Computed values

DFT-PBEsol predicts that HfO₄W(101) (P4/mmm, No. 123) (5.7 Å film) has an avg. NN distance r_NN of 2.082 Å, a slab thickness between the outermost nuclei of 4.334 Å and a minimum nearest-neighbour distance of 2.017 Å.
DFT-PBEsol gives BaPtSi₃ (I4mm, No. 107) a DOS near E_F (about ±0.2 eV) of 0.332 states/eV per atom.
PBE+D3(BJ) gives ordered Sn₀.₅Ge₀.₅Se₂ (P2/m, No. 10) (remark: doubtful) a DOS near E_F (about ±0.2 eV) of 0.136 states/eV per atom.
HSE06@PBE gives ordered Mg₀.₂₅Cd₀.₇₅S(010) (P2₁/m, No. 11) (7.6 Å film) a calculated direct gap E_g,dir of 1.453 eV.